Simulation summary

ZnWV2 (P4/mmm) by r²SCAN → E_above_hull 67 meV/atom
RbLi2Ga2(BO3)3 (P2/c), at 300 K by r²SCAN → lattice thermal conductivity 2.2 W m-1 K-1, monoisotopic lattice thermal conductivity 2.2 W m-1 K-1, lattice thermal conductivity at a crystallite size of 100 nm 1.9 W m-1 K-1, thermal diffusivity due to phonons 0.98 mm²/s, C_v-weighted anharmonic phonon linewidth as % of frequency 2.1
MoSi2N4/BiTeCl heterobilayer by HSE06 with a spin-orbit shift (remark: unreliable, as it has next to no gap) → calculated E_g(bottom layer) 1.337 eV, calculated E_g(top layer) 2.396 eV
Ti3GeO8 (C222), interstitial oxygen (O_i) by r2SCAN with HSE06 band edges (remark: further charges may be stable) → (2+/3+) defect level above the top of the valence band 0.80 eV
Ga2Ru2LaC (P4/mmm) by r²SCAN → ε′(633 nm) 0.24
Ir2InBa3O9 (P6_3/mmc) by r²SCAN → Θ_CW 25 K, maximum spin-wave velocity 10 km s⁻¹, lowest magnon velocity 7.9 km s⁻¹
CrHgIO6 (P312) by r2SCAN + SOC → local orbital moment on Cr with [0 0.02 1] as the spin quantisation axis -0.026 Bohr magnetons, local orbital moment on Cr with [0 1 −0.02] as the spin quantisation axis -0.025 Bohr magnetons
Cs2Au2Cd3 (C2/m) by r²SCAN → unsigned quadrupole coupling constant (QCC) of Au 358 MHz, highest ν_NQR(Au) 180 MHz